crystal  space group  case  method  remark  result
zinc blende gallium arsenide  F-43m  point defect Na_Ga  r2SCAN with HSE06 band edges  a further charge may be stable  most positive thermodynamically stable charge state 0.00 e; lower end of the stable charge-state range -2 e
a vacancy of Mo in free-standing monolayer MoSi2N4  -  -  dielectric-dependent range-separated hybrid r2SCAN  a further charge may be stable  maximum stable defect charge q_max 0.00 e; lowest accessible stable charge state q -2 e
zinc blende gallium antimonide  F-43m  point defect W_Ga  DD-RSH-CAM  -  most positive thermodynamically stable charge state 1 e; lower end of the stable charge-state range -1 e
zinc blende Ge0.5Si0.5  -  point defect K_Ge  DD-RSH-CAM  a further charge may be stable  most positive thermodynamically stable charge state 0.00 e
diamond-cubic germanium  -  point defect Zn_i  DFT-HSE06  a charge may not be stable; a lower state may be missing; this method missed its lab check  most positive thermodynamically stable charge state 2 e
ordered Sc0.125Al0.875N  Cm  point defect Sb_Al, chemically ordered alloy, 2a site, 4 N neighbors, mean bond length 1.91 Å  r2SCAN with HSE06 band edges  -  most positive thermodynamically stable charge state 2 e; lower end of the stable charge-state range -2 e
tetragonal perovskite barium titanate  -  point defect Mg_i  r2SCAN with HSE06 band edges  the perfect host is probably unstable at 0 K; a lower state may be missing; a further charge may be stable  most positive thermodynamically stable charge state 2 e; lower end of the stable charge-state range 0.00 e
2H-tungsten diselenide  -  point defect Mn_W  DD-RSH-CAM  a charge may not be stable; this method missed its lab check  most positive thermodynamically stable charge state 1 e; lower end of the stable charge-state range -2 e